Computed values

Mn2HgCuO6 (C2/m, monoclinic) by r2SCAN+U => Debye-averaged speed of sound 2.37 km s⁻¹, longitudinal sound velocity along the fastest direction 6.82 km s⁻¹, minimum sound velocity over all directions 1.30 km s⁻¹, Zac (polycrystalline) 22.8 MRayl, minimum lattice thermal conductivity at room temperature (Cahill model) 0.80 W m⁻¹ K⁻¹
IrBiS (P213, cubic) by DFT-r2SCAN => Debye-averaged speed of sound 2.87 km s⁻¹, longitudinal sound velocity along the fastest direction 4.73 km s⁻¹, minimum sound velocity over all directions 2.41 km s⁻¹, Zac (polycrystalline) 54.7 MRayl, minimum lattice thermal conductivity at room temperature (Cahill model) 0.69 W m⁻¹ K⁻¹
NaGe2N3 (Cmc21) by DFT-r2SCAN => Debye-averaged speed of sound 4.69 km s⁻¹, longitudinal sound velocity along the fastest direction 8.01 km s⁻¹, minimum sound velocity over all directions 3.71 km s⁻¹, Zac (polycrystalline) 35.7 MRayl, minimum lattice thermal conductivity at room temperature (Cahill model) 1.31 W m⁻¹ K⁻¹
Al2GeS (I-42d, tetragonal) by DFT-r2SCAN => Debye-averaged speed of sound 3.92 km s⁻¹, longitudinal sound velocity along the fastest direction 6.74 km s⁻¹, minimum sound velocity over all directions 2.68 km s⁻¹, Zac (polycrystalline) 19.0 MRayl, minimum lattice thermal conductivity at room temperature (Cahill model) 0.84 W m⁻¹ K⁻¹
chalcopyrite cadmium silicon diarsenide by DFT-r2SCAN => Debye-averaged speed of sound 2.90 km s⁻¹, longitudinal sound velocity along the fastest direction 5.08 km s⁻¹, minimum sound velocity over all directions 2.03 km s⁻¹, Zac (polycrystalline) 24.0 MRayl, minimum lattice thermal conductivity at room temperature (Cahill model) 0.63 W m⁻¹ K⁻¹
ULu6O12 (R-3, rhombohedral) by DFT-r2SCAN => Debye-averaged speed of sound 2.82 km s⁻¹, longitudinal sound velocity along the fastest direction 5.28 km s⁻¹, minimum sound velocity over all directions 2.00 km s⁻¹, Zac (polycrystalline) 48.1 MRayl, minimum lattice thermal conductivity at room temperature (Cahill model) 0.90 W m⁻¹ K⁻¹
AlLa3O6 (Cmc21, orthorhombic) by DFT-r2SCAN => Debye-averaged speed of sound 3.26 km s⁻¹, longitudinal sound velocity along the fastest direction 6.37 km s⁻¹, minimum sound velocity over all directions 2.46 km s⁻¹, Zac (polycrystalline) 33.1 MRayl, minimum lattice thermal conductivity at room temperature (Cahill model) 0.91 W m⁻¹ K⁻¹
V4MnCoO12 (C2/m, monoclinic) by r2SCAN+U => Debye-averaged speed of sound 3.32 km s⁻¹, longitudinal sound velocity along the fastest direction 7.60 km s⁻¹, minimum sound velocity over all directions 1.91 km s⁻¹, Zac (polycrystalline) 22.7 MRayl, minimum lattice thermal conductivity at room temperature (Cahill model) 1.13 W m⁻¹ K⁻¹
HgGd2O4 (P-3m1, trigonal) by DFT-r2SCAN => Debye-averaged speed of sound 1.39 km s⁻¹, longitudinal sound velocity along the fastest direction 5.35 km s⁻¹, minimum sound velocity over all directions 0.57 km s⁻¹, Zac (polycrystalline) 34.1 MRayl, minimum lattice thermal conductivity at room temperature (Cahill model) 0.57 W m⁻¹ K⁻¹
In3AgAs2S2 (P-4m2, tetragonal) by r2SCAN+rVV10 => Debye-averaged speed of sound 2.14 km s⁻¹, longitudinal sound velocity along the fastest direction 4.35 km s⁻¹, minimum sound velocity over all directions 1.55 km s⁻¹, Zac (polycrystalline) 21.4 MRayl, minimum lattice thermal conductivity at room temperature (Cahill model) 0.48 W m⁻¹ K⁻¹
ZnInAsTe (R3m) by DFT-r2SCAN => Debye-averaged speed of sound 2.40 km s⁻¹, longitudinal sound velocity along the fastest direction 4.24 km s⁻¹, minimum sound velocity over all directions 1.75 km s⁻¹, Zac (polycrystalline) 22.1 MRayl, minimum lattice thermal conductivity at room temperature (Cahill model) 0.47 W m⁻¹ K⁻¹
AlMgBO4 (Pnma, orthorhombic) by DFT-r2SCAN => Debye-averaged speed of sound 6.53 km s⁻¹, longitudinal sound velocity along the fastest direction 11.54 km s⁻¹, minimum sound velocity over all directions 5.41 km s⁻¹, Zac (polycrystalline) 34.4 MRayl, minimum lattice thermal conductivity at room temperature (Cahill model) 1.77 W m⁻¹ K⁻¹
MgTiN2 (P2/c) by DFT-r2SCAN => Debye-averaged speed of sound 6.81 km s⁻¹, longitudinal sound velocity along the fastest direction 10.59 km s⁻¹, minimum sound velocity over all directions 5.37 km s⁻¹, Zac (polycrystalline) 42.1 MRayl, minimum lattice thermal conductivity at room temperature (Cahill model) 1.70 W m⁻¹ K⁻¹
CaO (calcia) by r2SCAN+rVV10 => Debye-averaged speed of sound 5.49 km s⁻¹, longitudinal sound velocity along the fastest direction 8.43 km s⁻¹, minimum sound velocity over all directions 4.82 km s⁻¹, Zac (polycrystalline) 28.1 MRayl, minimum lattice thermal conductivity at room temperature (Cahill model) 1.34 W m⁻¹ K⁻¹
Cd2Ge2AsP3 (C2, monoclinic) by DFT-r2SCAN => Debye-averaged speed of sound 3.05 km s⁻¹, longitudinal sound velocity along the fastest direction 5.34 km s⁻¹, minimum sound velocity over all directions 2.15 km s⁻¹, Zac (polycrystalline) 24.1 MRayl, minimum lattice thermal conductivity at room temperature (Cahill model) 0.67 W m⁻¹ K⁻¹
Be2PN3 (Cmc21, orthorhombic) by DFT-r2SCAN => Debye-averaged speed of sound 8.53 km s⁻¹, longitudinal sound velocity along the fastest direction 13.48 km s⁻¹, minimum sound velocity over all directions 7.15 km s⁻¹, Zac (polycrystalline) 39.8 MRayl, minimum lattice thermal conductivity at room temperature (Cahill model) 1.88 W m⁻¹ K⁻¹
TiNi4GeO8 (F-43m, cubic) by r2SCAN+U => Debye-averaged speed of sound 4.24 km s⁻¹, longitudinal sound velocity along the fastest direction 7.51 km s⁻¹, minimum sound velocity over all directions 3.57 km s⁻¹, Zac (polycrystalline) 41.6 MRayl, minimum lattice thermal conductivity at room temperature (Cahill model) 1.37 W m⁻¹ K⁻¹